{"formula": "CrLa2N5Ta", "sg": "P21", "xc": "r²SCAN", "electron effective mass [m_e]": 0.85}
{"formula": "CCa2F2N2", "sg": "P-3m1", "xc": "r²SCAN", "electron effective mass [m_e]": 0.67}
{"formula": "LiLa2US6", "sg": "P21/c", "xc": "r²SCAN", "electron effective mass [m_e]": 8.10}
{"formula": "C16H14CoN8", "sg": "P21/c", "xc": "r²SCAN+rVV10", "electron effective mass [m_e]": 4.80}
{"formula": "Ca2O8Sn2Ti", "sg": "C2/m", "xc": "r²SCAN", "electron effective mass [m_e]": 0.71}
{"formula": "rubidium beryllium phosphate", "sg": "Pna21", "xc": "r²SCAN", "electron effective mass [m_e]": 0.53}
{"formula": "Br6Cs2Si", "sg": "Fm-3m", "xc": "r²SCAN+rVV10", "electron effective mass [m_e]": 0.47}
{"formula": "BKO3Sr", "sg": "P63/mmc", "xc": "r²SCAN", "electron effective mass [m_e]": 0.53}